{"formula": "gaseous SnMe2F2⁺", "case": "doublet, cation of: difluorodimethyltin", "xc": "ωB97X-D3(BJ)", "F-Sn-F bond angle [deg]": 106}